| Crystal | Space group | Case | Method | Adsorption energy of F by HSE06+D4 [eV] |
|---|---|---|---|---|
| BaLu2O4 | Pnma | (100) surface | the study of adsorption in HSE06+D4 (starting from r2SCAN's structures) | -0.30 |